Formula & Symmetry & System & Method & Theoretical band gap [eV] \\
\hline
Ag5Te2Se & C2/c & (001)-plane biaxial strain: -2.4% & PBEsol & 0.00 \\